Computed values

Ca2LaRuO6 in R-3 / MACE-MPA-0 (machine-learned potential) (remark: not the ground state) / bulk modulus 118 GPa
TaW in Cmmm / r2SCAN meta-GGA / bulk modulus 253 GPa